{"compound": "intermediate species in the vapor-phase ligand exchange of InF3 with SnCl4 producing InClF2 and SnCl3F", "system": "spin multiplicity 1, containing both the breaking and the forming bonds", "method": "ωB97X-D3(BJ)", "In-F distance (bond that the reaction breaks) [Å]": 2.06, "In-F Mayer bond order (bond that the reaction breaks)": 0.43, "Sn-Cl distance (bond that the reaction breaks) [Å]": 2.48, "Sn-Cl Mayer bond order (bond that the reaction breaks)": 0.64, "In-Cl distance (bond that the reaction forms) [Å]": 2.46, "In-Cl Mayer bond order (bond that the reaction forms)": 0.52}